First-principles data

r²SCAN, from the optical spectrum gives Mo5B3 in I4/mcm a plasma frequency ωp of the free electrons of 5.67 eV.